At the r2SCAN+rVV10 level, the reaction Y-O + HCl → Y-Cl + H-O of one molecule with one Y-O bond in Y2O3 with an amorphous structure (at a 2.23 Å Y–O bond taken as representative, attacked Y coordinated to 6 O, leaving O to 4 Y at angles of 104°, 110° and 115° to the bond, FS) (remark: a learned potential made the glass; other bonds change too; the molecule falls apart with no barrier; the attacked bond doesn't fully break) shows an Y–O distance (attacked atom to leaving atom) of 2.39 angstrom, an Y(attacked)–Cl(molecule) distance of 3.15 angstrom, a Cl(molecule)–H(transferred) distance of 3.40 angstrom and a distance of the transferred hydrogen atom from the leaving oxygen atom of 0.99 angstrom.